Simulation summary

Ni4PdPt3 (P4/mmm) by HSE06 hybrid DFT => calculated band-gap energy 0.00 eV
NiRuZnSn (F-43m) by r2SCAN meta-GGA => formation energy per atom -0.10 eV/atom
Sr2CaSi6 (P6/mmm) by r2SCAN meta-GGA => optical reflectivity R at 450 nm 25 %, optical reflectivity R at 550 nm 55 %, optical reflectivity R at 633 nm 67 %, optical reflectivity R at 650 nm 69 %
Tm2S3 (P21/m) by r2SCAN meta-GGA => electron effective mass along b 0.39 m₀, effective mass of electrons at an angle of 3° to the normal of the ab plane 0.90 m₀, effective mass of electrons at an angle of 3° to the crystallographic a axis 1.9 m₀
Sr2AlGeAs (P21/m) by r²SCAN+rVV10 => calculated min. direct gap 0.78 eV
Ba2MgAu4Si3 (P-4m2) by r2SCAN meta-GGA => CIE L* 79, CIELAB a* (+ red, − green) -4, b* (CIELAB color) 5, CIELAB chroma C* 6
SrRuGe3 (P63/mmc) by r2SCAN meta-GGA => plasma energy ħω_p 1.47 eV, v_F,rms 3.02 ×10⁵ m/s, bulk resistivity × electron mean free path 76.0 ×10⁻¹⁶ Ω m², lowest free-carrier plasma energy 1.38 eV, Drude plasma energy (maximum over directions) 1.51 eV, electrical resistivity times electron mean free path (ρ·λ) for transport along the best axis 72.0 ×10⁻¹⁶ Ω m²
ordered FrIn0.5Ga0.5Cl3 (Fm-3m) by r²SCAN+rVV10 => average Bader volume of Fr 42.5 Å³, average Bader volume of In 13.7 Å³, average Bader volume of Ga 19.9 Å³, average Bader volume of Cl 31.6 Å³